Simulation summary

| Compound | Space group | Method | Result |
|---|---|---|---|
| ZnPt6Ti5 | Immm | r2SCAN | distance between the nearest platinum and zinc atoms 2.73 Å; distance between the nearest titanium and platinum atoms 2.74 Å |
| Ca8PtAg2 | Cm | r2SCAN | distance between the nearest calcium and platinum atoms 2.98 Å; distance between the nearest calcium and silver atoms 2.99 Å |
| TiSc3Rb3S8 | R-3m | r2SCAN+rVV10 | distance between the nearest titanium and sulfur atoms 2.48 Å; distance between the nearest scandium and sulfur atoms 2.57 Å; distance between the nearest rubidium and sulfur atoms 3.25 Å |
| NiV5(PO4)6 | P1 | r2SCAN+U | distance between the nearest phosphorus and oxygen atoms 1.48 Å; distance between the nearest vanadium and oxygen atoms 1.83 Å; distance between the nearest nickel and oxygen atoms 1.97 Å |
| La5Sc4Ag4 | I4/m | r2SCAN | distance between the nearest scandium and silver atoms 2.76 Å; distance between the nearest lanthanum and silver atoms 3.12 Å |
| TaAuRb2Se4 | Fddd | r2SCAN+rVV10 | distance between the nearest tantalum and selenium atoms 2.42 Å; distance between the nearest gold and selenium atoms 2.61 Å; distance between the nearest rubidium and selenium atoms 3.47 Å |
| AlIn3Hf12 | P4/mmm | r2SCAN | distance between the nearest hafnium and aluminum atoms 3.05 Å; shortest Hf–Hf distance 3.05 Å; distance between the nearest hafnium and indium atoms 3.11 Å |
| Zn2AgF6 | C2/m | r2SCAN | distance between the nearest zinc and fluorine atoms 1.99 Å; distance between the nearest silver and fluorine atoms 2.09 Å |
| NiFe3P8 | P2/m | r2SCAN | distance between the nearest iron and phosphorus atoms 2.20 Å; shortest P–P distance 2.23 Å; distance between the nearest nickel and phosphorus atoms 2.28 Å |
| Mg30CuCaO32 | P4/mmm | r2SCAN+U | distance between the nearest copper and oxygen atoms 1.96 Å; distance between the nearest magnesium and oxygen atoms 2.02 Å; distance between the nearest calcium and oxygen atoms 2.22 Å |
| C10H15N3O8 | P1 | r2SCAN+rVV10 | distance between the nearest hydrogen and oxygen atoms 0.98 Å; distance between the nearest hydrogen and nitrogen atoms 1.03 Å; distance between the nearest carbon and hydrogen atoms 1.08 Å; distance between the nearest carbon and oxygen atoms 1.22 Å; shortest C–C distance 1.37 Å |
| HgAgCs2F6 | I4/mmm | r2SCAN | distance between the nearest mercury and fluorine atoms 2.10 Å; distance between the nearest silver and fluorine atoms 2.11 Å; distance between the nearest cesium and fluorine atoms 3.20 Å |
| CuRhBa | P-6m2 | r2SCAN | distance between the nearest rhodium and copper atoms 2.44 Å; distance between the nearest barium and copper atoms 3.37 Å |
| AgNbHf | P4/nmm | r2SCAN | shortest Ag–Ag distance 2.84 Å; shortest Nb–Nb distance 2.84 Å; distance between the nearest hafnium and silver atoms 2.92 Å |
| Mn5Ge3 | C2/c | r2SCAN | distance between the nearest manganese and germanium atoms 2.47 Å |
| EuCaH2I2 | P4mm | r2SCAN+rVV10 | distance between the nearest calcium and hydrogen atoms 2.37 Å; distance between the nearest europium and hydrogen atoms 2.41 Å; distance between the nearest calcium and iodine atoms 3.26 Å; distance between the nearest europium and iodine atoms 3.30 Å |
| AuCsBr4 | C2/c | r2SCAN+rVV10 | distance between the nearest gold and bromine atoms 2.44 Å; distance between the nearest cesium and bromine atoms 3.63 Å |
| Sc2RhIn8 | P4/mmm | r2SCAN | distance between the nearest rhodium and indium atoms 2.72 Å; shortest In–In distance 3.01 Å; distance between the nearest scandium and indium atoms 3.15 Å |
| Am8Sb3O8 | C2/m | r2SCAN | distance between the nearest americium and oxygen atoms 2.24 Å; distance between the nearest americium and antimony atoms 3.28 Å |
| PtRh6Ni | P4/mmm | r2SCAN | distance between the nearest nickel and rhodium atoms 2.64 Å; shortest Rh–Rh distance 2.64 Å; distance between the nearest rhodium and platinum atoms 2.68 Å |
| CaHfP2O8 | C2/m | r2SCAN | distance between the nearest phosphorus and oxygen atoms 1.50 Å; distance between the nearest hafnium and oxygen atoms 2.02 Å; distance between the nearest calcium and oxygen atoms 2.33 Å |
| Ga2Rh3Zr | P-3m1 | r2SCAN | distance between the nearest rhodium and gallium atoms 2.50 Å; distance between the nearest zirconium and rhodium atoms 2.71 Å |
| C22H30CoN12O8 | P-1 | r2SCAN+rVV10 | distance between the nearest oxygen and hydrogen atoms 0.98 Å; distance between the nearest carbon and hydrogen atoms 1.08 Å; distance between the nearest carbon and oxygen atoms 1.22 Å; shortest N–N distance 1.31 Å; distance between the nearest carbon and nitrogen atoms 1.33 Å; distance between the nearest cobalt and oxygen atoms 2.07 Å |
| AlZnNi3Ca | P2/m | r2SCAN | shortest Ni–Ni distance 2.42 Å; distance between the nearest nickel and aluminum atoms 2.44 Å; distance between the nearest nickel and zinc atoms 2.53 Å; distance between the nearest calcium and nickel atoms 2.92 Å |
| AlNi3La2Si4 | P-4m2 | r2SCAN | distance between the nearest nickel and silicon atoms 2.35 Å; distance between the nearest aluminum and silicon atoms 2.50 Å; distance between the nearest lanthanum and silicon atoms 3.11 Å |
| Pt5MnNb4 | P4/mmm | r2SCAN | distance between the nearest manganese and platinum atoms 2.74 Å; shortest Nb–Nb distance 2.81 Å; shortest Pt–Pt distance 2.81 Å |
| Pd9Zr2Sc | P4/mmm | r2SCAN | distance between the nearest zirconium and palladium atoms 2.79 Å; shortest Pd–Pd distance 2.81 Å; distance between the nearest scandium and palladium atoms 2.82 Å |
| Ta6NbMo | Cmmm | r2SCAN | distance between the nearest tantalum and molybdenum atoms 2.82 Å; distance between the nearest tantalum and niobium atoms 2.84 Å; shortest Ta–Ta distance 2.84 Å |
| YMg3P3 | P63/mmc | r2SCAN | distance between the nearest magnesium and phosphorus atoms 2.41 Å; distance between the nearest yttrium and phosphorus atoms 2.90 Å |
| AgCs4Br2Cl | P2/m | r2SCAN+rVV10 | distance between the nearest cesium and chlorine atoms 3.53 Å; distance between the nearest cesium and bromine atoms 3.56 Å; distance between the nearest cesium and silver atoms 3.63 Å |
| Pb4O9P2 | P21/c | r2SCAN | distance between the nearest phosphorus and oxygen atoms 1.52 Å; distance between the nearest lead and oxygen atoms 2.24 Å |
| Ta2SeS2 | P21/m | r2SCAN | distance between the nearest tantalum and sulfur atoms 2.41 Å; distance between the nearest tantalum and selenium atoms 2.72 Å |